Computed values

tetragonal Ca5GaGe2 (I4/mcm), Si_Ge center, 1 in 8 | r2SCAN | substitution energy 0.40 eV
tetragonal SnHg3Se4 (I-42m), Cu_Sn center, 1 in 4 | PBEsol | substitution energy -0.41 eV